rev-vdW-DF2 predicts that SiH₄ adsorbate on Co/Si-terminated CoSi(100) with a preadsorbed Me-amd density of 3.2 nm⁻² (1.56 nm² cell, Me-amd: N,N'-dimethylacetamidinate) (remark: it may split as it lands; the layer has a lower arrangement that the search missed) has a smallest bond length between Si of the adsorbate and Co of the surface of 2.28 angstrom, a smallest bond length between H of the adsorbate and Co of the surface of 1.50 angstrom and a maximum Si–H bond distance in the adsorbate of 1.85 angstrom.